Computed values

Calculations on a regular Si-O bond near the interface of monoclinic HfO₂(001) on amorphous SiO₂ (0.6 Å into the amorphous SiO2 from interface 1, total charge 0, reaction: Si-O + a free H atom → Si• + H-O) with LC-ωPBE + transition-state theory with a kT/h prefactor (remark: one path at one site in one model; the bonds that change differ from those named; the path may cross electronic states; not checked against measurements) yield a log10 of the zero-point-corrected forward rate per second (at 125 °C) of 4.1 and a log10 of the zero-point-corrected forward rate per second (at 400 °C) of 7.9. With RPBE + transition-state theory with a kT/h prefactor, we obtain for a Si dangling bond (backed by two O and one Si) near the interface of SiO2 on Si0.75Ge0.25(110) strained to Si (1.4 Å into the amorphous SiO2 from interface 1, total charge 0, reaction: Si-H + NH3 → Si-NH2 + H2) (remark: one path at one site in one model; an end point may not be fully relaxed; more than one step, with one saddle converged; not checked against measurements) a log10 of the zero-point-corrected forward rate per second (at 125 °C) of 3.4, a log10 of the zero-point-corrected forward rate per second (at 400 °C) of 7.5, a log10 of the zero-point-corrected reverse rate per second (at 125 °C) of 1.4 and a log10 of the zero-point-corrected reverse rate per second (at 400 °C) of 6.3. Calculations on an ordinary near-interface As–As bond in Al₂O₃/In₀.₅Ga₀.₅As(001) (As-terminated substrate) (1.2 Å into the In0.5Ga0.5As from interface 1, the upper As-terminated (001) face of In0.5Ga0.5As against Al2O3, total charge 0, reaction: among the atoms of As-As + NH3, a step that breaks As-Al, O-Al and N-H and forms As-H) with HSE06 + transition-state theory with a kT/h prefactor (remark: one path at one site in one model; a more direct path may be much lower; the reactants have a lower arrangement; not checked against measurements) yield a log10 of the zero-point-corrected forward rate per second (at 125 °C) of 0.0 and a log10 of the zero-point-corrected forward rate per second (at 400 °C) of 5.5. With HISS + transition-state theory with a kT/h prefactor, we obtain for an Al dangling bond (backed by three N) near the interface of Si3N4 on the polar faces of Al0.25Ga0.75N (0.7 Å into the Al0.25Ga0.75N from interface 1, the metal face, (0001), of Al0.25Ga0.75N against Si3N4, total charge 0, reaction: Al-H → bare Al + H on a nearby anion) (remark: one path at one site in one model; not checked against measurements) a log10 of the zero-point-corrected forward rate per second (at 125 °C) of -19.3 and a log10 of the zero-point-corrected forward rate per second (at 400 °C) of -5.9.